Computed values

CCSD(T)//ωB97X-D3(BJ) gives the gas-phase dissociative electron attachment e⁻ + C6H5Cl → C6H4Cl⁻ (SMILES Clc1[c]cccc1) + H (parent molecule: chlorobenzene) (remark: not checked against measurements) a thermodynamic energy threshold E_thr at 0 K of 3.12 eV.

DFT (r2SCAN) predicts that an In atom (bonded to 5 O and 1 H; to 6 O without the defect; 2.11 Å from the defect) at an O vacancy holding one H (charge +1; as H on metal; the missing O was bonded to 2 In, 1 Ga and 1 Zn; nearest metals In at 2.1 Å, Zn at 2.2 Å, In at 2.2 Å, Ga at 2.5 Å and Zn at 3.0 Å) in amorphous 2:1:1 indium-gallium-zinc oxide (remark: such values missed their lab check, which had only other elements; a learned potential made the glass) has a C_Q (e²qQ/h) of ¹¹⁵In of 277 MHz and an electric field gradient asymmetry parameter of 0.09.

PBEsol + defect scattering theory gives the Cl_i defect in AlIr in Pm-3m, No. 221 (remark: not checked against measurements; may not be converged with the cell's size; spin-orbit coupling would change it) a residual resistivity per atomic percent in the dilute limit of 28.8 μΩ cm per at.%.

rev-vdW-DF2 gives an ordered monolayer of the phosphonic acid C10H6F17O3P (R-PO(OH)2 → RPO3H* + ½ H2, R = 1H,1H,2H,2H-perfluorodecyl) on bare (110)-oriented tungsten surface (areal density 2.36 nm⁻², 1-molecule supercell) (remark: not checked against measurements) a SAM formation energy per molecule vs the unfunctionalized surface and gas-phase precursor (negative if exothermic) of -3.15 eV, a reaction energy per unit area relative to the uncoated surface and gas-phase molecules (negative = favorable) of -7.4 eV/nm² and a substrate work function before coating of 5.05 eV.

r2SCAN-D4//ωB97X-D3(BJ) predicts that the process e⁻ + W(OH)3 → W(OH)2⁻ + OH (DEA, gas phase) (remark: not checked against measurements; a ground state's spin is unsure) has a thermodynamic energy threshold E_thr at 0 K of 4.11 eV.

r2SCAN on r2SCAN+rVV10 geometries gives the reaction Si-N + H2O → Si-OH + H-N of one molecule with one Si-N bond in amorphous-phase Si4O5N2 (one bond picked for low TS energy, r = 1.75 Å, attacked Si coordination: 2 O + 2 N, leaving N coordination: 3 Si (115°, 129° to the bond)) (remark: the same calculation in r2SCAN+rVV10 missed its lab check on reaction energies; a learned potential made the glass; the attacked bond doesn't fully break) a reaction energy relative to the gas-phase molecule and the pristine glass (negative = exothermic) of -0.25 eV.

r2SCAN+rVV10 gives polar o-ZrO2 with 3.12% of the cations replaced by Ca and 1.56% of the O sites left vacant as compensation (biaxially strained (+3%) (001) film, one Zr31CaO63 special quasi-random supercell, monodomain state, direction 1 the long axis and direction 3 the polar axis, with P measured from fluorite) (remark: not checked against measurements) a piezoelectric stress constant e33 of -2.42 C/m2, a piezoelectric stress constant e31 of -3.68 C/m2, a piezoelectric stress constant e32 of -2.51 C/m2, a piezoelectric stress constant e15 of -0.68 C/m2 and a piezoelectric stress constant e24 of 0.40 C/m2.

rev-vdW-DF2 gives Ga in place of one Al atom in the top plane of the Al-terminated θ-CuAl2(001) surface (remark: this method missed its lab check on pure metals; run without spin, though it may be magnetic) a ΔE_sub (Ga from GaH3(g) − 3/2 H2(g), Al to Al(s)) of -1.62 eV and a segregation energy E_seg with respect to the same type of site at a depth of 4.7 Å (negative if this site is favoured) of -0.32 eV.

optB88-vdW//r2SCAN+rVV10 predicts that the reaction SiMe2(nBu)(NMe2) → SiMe2(nBu)* + NMe2* (SiMe2(nBu)(NMe2) = butyl(dimethylamino)dimethylsilane) on a-Al2O3 (7.2 OH/nm²) (surface cell area 2.22 nm²) (remark: not checked against measurements; one patch of a glass that a learned potential made; the slab has a lower form) has a ΔE, separated reactants → adsorbed products of -0.22 eV.

r2SCAN on r2SCAN+rVV10 geometries gives an O atom (in a molecule with no bond to the surface; bonded to H and C; accepting an H bond from O, donating an H bond to O) of intact adsorbed EtOH on (2×1)-reconstructed Si(100) surface with one Si–OH and one Si–H per dimer, all Si–OH on the same side of the row (adsorbed at a surface density of 0.85 × 10¹⁴ per cm²) a ground-state q_Bader(O) of -1.21 e, a Bader charge of O with the core hole (hole charge included) of -0.76 e and an increase in the adsorbate's Bader electron population with the core hole (an overestimate of the charge transfer) of 0.13.

r2SCAN on HSE06 geometries gives B on Hf's site in monoclinic HfO2 in P21/c (charge +1, spin 1, about C1 symmetry) (remark: a lower, rearranged state exists) a net unpaired spin on all boron atoms combined of 0.00 electrons, a net unpaired spin on all hafnium atoms combined of -0.06 electrons and a net unpaired spin on all oxygen atoms combined of 2.06 electrons.

rev-vdW-DF2 gives SiClF3 adsorbed on Ni/Si-terminated NiSi(010) (axes b < a < c) (remark: this method missed its lab check on binding energies) a harmonic Gibbs free energy of adsorption at 10 Pa and 200 °C of 0.90 eV, a harmonic Gibbs free energy of adsorption at 10 Pa and 300 °C of 1.13 eV and a harmonic Gibbs free energy of adsorption at 10 Pa and 400 °C of 1.35 eV.

LDA on r2SCAN+rVV10 geometries predicts that a wurtzite GaN(0001) film sandwiched between two Ta(110) electrodes under short-circuit boundary conditions (8 cation planes thick, bcc Ta strained to fit the film, single domain) (remark: not checked against measurements; an interface reacted; carriers spilled into the film in r2SCAN+rVV10, so barriers and fields reflect a pinned band edge, not the interface) has an out-of-plane electric field in the film (negative when opposite to the polarization) of 7.1 MV/cm.

ωB97M-V//PBE0-D3(BJ) gives the gas-phase reaction SnMe3(O2CH) → SnHMe3 + CO2 (remark: not checked against measurements) a ΔH^‡(298 K), single step of 169.1 kJ/mol, a ΔG^‡ for one step at 298 K, 1 bar of 170 kJ/mol, a ΔG^‡ for one step at 500 K, 1 bar of 171 kJ/mol and a ΔG^‡ for one step at 700 K, 1 bar of 172 kJ/mol.

DFT (PBEsol) gives In-doped wurtzite Al0.67Sc0.33N with In on 12.5% of cation sites (zero pressure, one Al26Sc16In6N48 SQS, single-domain state) (remark: not checked against measurements) a piezoelectric stress constant e33 of 2.41 C/m2, a piezoelectric stress constant e31 of -0.71 C/m2, a piezoelectric stress constant e15 of -0.27 C/m2 and an e31,f piezoelectric coefficient of a substrate-clamped film of -2.30 C/m2.

ωB97X-D3(BJ) gives gaseous SiHMe2Cl⁻ (doublet, anion of: chlorodimethylsilane) (remark: the ion is at best metastable) an unpaired spin population on each methyl ligand from Hirshfeld analysis of 0.05 and a Hirshfeld atomic spin population of chlorine of 0.16.

hybrid DFT (HSE06) gives 2N_S (adjacent sites, opposite S planes) in freestanding 1L 2H-MoS2 (remark: such values missed their lab check) a (0/-1) thermodynamic transition level above the valence band edge of 1.88 eV, a (0/-1) thermodynamic transition level below the conduction band edge of 0.34 eV and a vacuum-aligned ε(0/-1) of -4.49 eV.

harmonic transition-state theory on rev-vdW-DF2 predicts that CHNH_ad → HCN_ad + H_ad on RhSi(011) (MnP-type, Si-terminated, axes b < a < c) (remark: this method missed its lab check on barriers) has a log10 of the forward rate coefficient in s⁻¹ at 200 °C of -0.4, a log10 of the forward rate coefficient in s⁻¹ at 300 °C of 1.9, a log10 of the forward rate coefficient in s⁻¹ at 400 °C of 3.6 and a log10(k_rev/s⁻¹) at 300 °C, per site at unit coverages of 5.7.

rev-vdW-DF2 predicts that Sn in place of one Rh atom 4.5 Å below the stepped Rh(211) surface has a vertical offset of Sn above the highest atoms of the clean substrate of -4.52 angstrom, an off-centre displacement of the tin atom of 0.03 angstrom, a closest tin–rhodium contact distance of 2.72 angstrom, a Bader charge on Sn of 0.84 e and a largest atomic displacement in the host lattice of 0.09 angstrom.

transition-state theory on r2SCAN+rVV10 gives the etch step (*O)3Si(OH) + H2O(g) + H2O(g) → (*O)2Si(OH)2 + *OH + H2O(g) (H2O breaking the Si-O back bond, with a second H2O as the proton's relay) on a-SiO2 with 4.1 OH/nm² (one Si at the site coordinated before the step to O at 1.59, 1.61, 1.64 and 1.65 Å, 1.45 nm² simulation cell) (remark: this method missed its lab check on barriers; a higher saddle may lie on the way; one patch of a glass that a learned potential made; one site of one small amorphous model; the surface is metastable, as it has a lower form) a lg(k/s⁻¹) at 25 °C, reactant already adsorbed of -9.2, a lg(k/s⁻¹) at 250 °C, reactant already adsorbed of -0.5 and a lg(k/s⁻¹) at 600 °C, reactant already adsorbed of 4.1.

rev-vdW-DF2 predicts that RuO(CH3)F3* + H* -> RuOF3* + CH4* on Ru (0001) (remark: this method missed its lab check; a much lower path may exist; the saddle is mainly another motion than the bond's breaking) has an activation barrier from reactants adsorbed at infinite separation of 1.28 eV.

r2SCAN on HSE06 geometries gives Ag on Ga's site in InGaZnO4 in P2/m (Ga and Zn ordered in rows, charge +1, spin 1/2, about Cs symmetry, nucleus: Ga with 5 O at 1.89 to 2.14 Å, 2.14 Å from the atom with the most spin) (remark: the isotropic part lacks core polarization; in a test radical the isotropic part was over 25% off the all-electron value) a ⁶⁹Ga isotropic hyperfine coupling of -42.0 MHz and a b(⁶⁹Ga) (axial hf term, A∥ = a + 2b) of -0.61 MHz.

r2SCAN+rVV10 gives one Sb atom on a substrate-free 1H-MoS2 single layer with an isolated S vacancy in the upper atomic plane of S (remark: this method missed its lab check) a binding strength at the deepest site, measured from the isolated atom (positive if bound) of 3.21 eV, an energy at the top of the pass-through barrier, relative to the atom far from the sheet of 4.57 eV, a most favourable site energy per Sb atom relative to bulk Sb of -0.42 eV, a formation energy of the pass-through transition state, referenced to bulk Sb of 7.36 eV, a most favourable site energy, adatom on the perfect sheet taken as zero of -2.93 eV and an ETS for penetration vs. adatom on the pristine sheet of 4.84 eV.

rev-vdW-DF2 predicts that the reaction SiH2I2* → SiHI2* + H* on Si-terminated ZrSi2(021) (axes c < a < b) (remark: not checked against measurements) has a ΔEr (each adsorbed species calculated separately) of -1.25 eV.

r2SCAN-D4/SMD//B3LYP-D4 gives the transformation of H2O plus In(OH)2(PH2)(H2O) into PH3 plus In(OH)3(H2O) under aqueous conditions (non-ionized species at 1 mol·L⁻¹ in pure water, solvent not modeled explicitly) (remark: checked against only a few measurements) a change in Gibbs energy on reaction at 25 °C of 24.9 kJ/mol.

harmonic transition-state theory on r2SCAN+rVV10//rev-vdW-DF2 gives the SiH4* + Br* -> SiH3* + HBr* step on the Si-terminated NbSi2(10-12) slab (remark: the same calculation in rev-vdW-DF2 missed its lab check on barriers; the surface itself rearranges; a lower path, on which other bonds change too, may exist; only an estimate, as no saddle converged) a log10 of the forward rate coefficient in s⁻¹ per surface site at 200 °C, for unit coverages of the reactants of -5.7, a log10 of the forward rate coefficient in s⁻¹ per surface site at 300 °C, for unit coverages of the reactants of -2.3, a log10 of the forward rate coefficient in s⁻¹ per surface site at 400 °C, for unit coverages of the reactants of 0.1 and a log10(k_rev/s⁻¹) at 300 °C, per site at unit coverages of 7.9.

PBE0-D3(BJ)/SMD//B3LYP-D4 gives Ge–H bond rupture in aqueous medium with F⁻ as the etching species (SiGe represented by the cluster Ge(SiH3)2F–H) (with 3 extra explicit water molecules and 1 M etchant, via an associative route) (remark: this method missed its lab check) a free energy of the pre-reaction complex with respect to the isolated reactants at 25 °C of 31.1 kJ/mol, a G(TS1) − ΣG(isolated reactants) at 25 °C (Ge–O bond formation and 2 H transfers) of 60.7 kJ/mol, a relative Gibbs energy of the intermediate adduct (25 °C, separated reactants taken as zero) of 38.7 kJ/mol, a Gibbs energy of the second transition state relative to the separated reactants (Ge-F forms, Ge-H breaks and 2 H transfers, 25 °C) of 143.9 kJ/mol and a ΔG of the product complex vs. separated reactants (25 °C) of 16.2 kJ/mol.

DFT (r2SCAN) predicts that an O atom (bonded to 3 In and 1 Ga; 2.82 Å from the defect) at an O vacancy holding one H (charge +1; as H on metal; the missing O was bonded to 3 In and 1 Ga; nearest metals In at 2.0 Å, In at 2.2 Å, In at 2.3 Å, Ga at 2.9 Å and In at 3.7 Å) in In-Ga-O in the amorphous phase (In:Ga at. ratio 3:1) (remark: such values missed their lab check; a learned potential made the glass) has a ¹⁷O C_Q of 2.87 MHz and an electric field gradient asymmetry parameter of 0.47.

rev-vdW-DF2 predicts that the reaction CH2CHCC* → CHCHCC* + H* on Mo(321) has a breaking C-H bond distance at the TS of 1.63 angstrom, a ν_imag of the transition state (magnitude, slab frozen) of 1045 cm⁻¹, a transition-state net Bader charge of the adsorbate of -1.99 e and a ZPE(TS) − ZPE(reactant state) of -0.15 eV.

RPBE//rev-vdW-DF2 predicts that Pt(cyclo[CCHCHCHCH]) adsorbed on Si-terminated PtSi(011) (axes b < a < c) (remark: the same calculation in rev-vdW-DF2 missed its lab check) has a formation energy with Pt(s), CH4(g) and H2(g) as reference states of 6.65 eV.

transition-state theory on HSE06-D3(BJ)//r2SCAN+rVV10 predicts that 1-hexyne adsorbed on amorphous Si3N4, surface groups: 4.3 NH2/nm² + 4.3 NH/nm² (1.16 nm² supercell, gas pressure 10 Pa) (remark: not checked against measurements; one patch of a glass that a learned potential made; the slab has a lower form) has a common logarithm of the fraction of sites occupied by the intact molecule at equilibrium at 250 °C, disregarding reactions of -5.4.

DFT (r2SCAN) predicts that off-center N on Mo's site in MoSi2 in I4/mmm (remark: not checked against measurements) has a relative formation energy of N (most stable site = 0) under extreme Mo-rich conditions, at which a native defect forms at no energy cost of 4.75 eV, a relative formation energy of N (most stable site = 0) under extreme Si-rich conditions, at which a native defect forms at no energy cost of 0.00 eV and a ΔEf relative to the most stable N site (midpoint chemical potentials) of 0.32 eV.